First-principles data

Compound  Space group  System  experiment  Functional  Result
KTaSiO5  #44  no spin  -  r2SCAN  calculated density 4.92 g cm⁻³; E_coh per atom 6.40 eV/atom
rubidium perchlorate  #141  -  RbClO4 (Pnma): density 3.04 g/cm³ (298 K)  r2SCAN  calculated density 3.13 g cm⁻³; formation energy ΔEcp relative to the most competing phases 27 meV/atom; E_coh per atom 2.97 eV/atom